r2SCAN predicts that the point defect Cl(i) in Ta2AlC in P63/mmc, hexagonal (most stable site, Cl next to 2 Ta and 3 Al) has a lowest of the three local vibrational mode energies of Cl (host atoms fixed) of 28 meV, a Cl vibrational energy ħω (middle of three modes, frozen host lattice) of 28 meV and a highest Cl vibrational frequency ħω in the rigid-lattice approximation of 56 meV. r2SCAN gives the point defect Cl(i) in HfN in Fm-3m, cubic (most stable site, Cl takes a site of N and pushes that atom out, Cl next to 4 N and 6 Hf, host N displaced off the lattice sites) a lowest of the three local vibrational mode energies of Cl (host atoms fixed) of 44 meV, a Cl vibrational energy ħω (middle of three modes, frozen host lattice) of 44 meV and a highest Cl vibrational frequency ħω in the rigid-lattice approximation of 48 meV.